CaSn5Te6 (space group C2/m) was studied in r²SCAN + spin-orbit coupling (remark: The undoped crystal's own electrons and holes change the coefficient by 10 μV/K or more up to 10¹⁸ per cm³ at 600 K and up to 10¹⁹ at 900 K, and the second set's often at heavier doping and lower temperature too. Those values hang on the gap, and on giving electrons and holes the same relaxation time. r2SCAN usually makes a gap too narrow. HSE06 gives these bands a gap of 0.51 eV), where its undoped Seebeck coefficient at room temperature equals 115 μV K⁻¹, its undoped Seebeck coefficient at 600 K equals 67 μV K⁻¹ and its undoped Seebeck coefficient at 900 K equals 41 μV K⁻¹. Within HSE06 + spin-orbit coupling, Ag<sub>2</sub>BeSnSe<sub>4</sub> (space group #121) is found to have a thermoelectric power of the undoped crystal parallel to the a axis at 600 K of -383 μV K⁻¹, a thermoelectric power of the undoped crystal parallel to the a axis at 900 K of -272 μV K⁻¹, a Seebeck coefficient along c at zero doping and T = 600 K of -218 μV K⁻¹ and a Seebeck coefficient along c at zero doping and T = 900 K of -135 μV K⁻¹. Within r²SCAN + spin-orbit coupling, Sr<sub>2</sub>C<sub>3</sub> (space group #43) (remark: The undoped crystal's own electrons and holes change the coefficient by 10 μV/K or more up to 10¹⁸ per cm³ at 900 K, and the second set's often at heavier doping and lower temperature too. Those values hang on the gap, and on giving electrons and holes the same relaxation time. r2SCAN usually makes a gap too narrow. HSE06 gives these bands a gap of 1.70 eV) is found to have an undoped Seebeck coefficient at 900 K of -92 μV K⁻¹. ordered Bi<sub>2</sub>Te<sub>2.5</sub>Se<sub>0.5</sub> (space group #12) was studied in r²SCAN + spin-orbit coupling (remark: The undoped crystal's own electrons and holes change the coefficient by 10 μV/K or more up to 10²¹ per cm³ at 300 K, up to 10²¹ at 600 K and up to 10²¹ at 900 K, and the second set's often at heavier doping and lower temperature too. Those values, of which some even have their sign reversed, hang on the overlap, and on giving electrons and holes the same relaxation time. r2SCAN can close a real gap. HSE06 gives these bands no gap), where its undoped Seebeck coefficient along the best-conducting direction at room temperature equals -19 μV K⁻¹, its undoped Seebeck coefficient along the best-conducting direction at 600 K equals -32 μV K⁻¹, its undoped Seebeck coefficient along the best-conducting direction at 900 K equals -49 μV K⁻¹, its intrinsic thermopower along the second most conductive direction at room temperature equals -16 μV K⁻¹, its intrinsic thermopower along the second most conductive direction at 600 K equals -35 μV K⁻¹ and its intrinsic thermopower along the second most conductive direction at 900 K equals -59 μV K⁻¹.